Formula	Space group	System	Theory	Remark	Surface energy per unit area [J/m^2]
Mo₄SiO₈	F-43m, No. 216	(100) surface plane	r2SCAN	-	0.70
Ga2Ge2S7	Cmc21	(010) surface	r2SCAN	-	0.18
CsAuSi₂Br₆	Pa-3, No. 205	(210) surface plane	r2SCAN	-	0.08
Ca₂SmTaO₆	P2₁, No. 4	(011) surface plane	r2SCAN	-	1.34
Mg₂GaAlO₅	Ima2, No. 46	(010) surface plane	r2SCAN	may be polar	2.83
InGaTeO₆	P4₂nm, No. 102	(100) surface plane	r2SCAN	-	1.24
La₂ZrS₅	Pnma, No. 62	(001) surface plane	r2SCAN+rVV10	-	0.74
NaSbSe₂	C2/c, No. 15	(221) surface plane	r2SCAN	-	0.23
MgTi2N3	Immm	(103) surface	r2SCAN	-	1.34
Ca₂PtInGaAs₃	P-6m2, No. 187	(10-10) surface plane	r2SCAN+rVV10	-	1.04
AlZr₃N₂	P6₃/mmc, No. 194	(10-11) surface plane	r2SCAN	-	1.83
SrIr₂O₆	P-31m, No. 162	(10-11) surface plane	r2SCAN	-	0.87